DFT results

orthorhombic ScCoIr2B2 [No. 65] by r2SCAN → states at the Fermi level 0.24 per eV per atom
rhombohedral Sc4CoRh2 [No. 166] by r2SCAN → states at the Fermi level 0.59 per eV per atom
tetragonal Y2ZrIn [No. 123] by r2SCAN → states at the Fermi level 0.66 per eV per atom
tetragonal Ba2CaPt4In3 [No. 115] by r2SCAN → states at the Fermi level 0.55 per eV per atom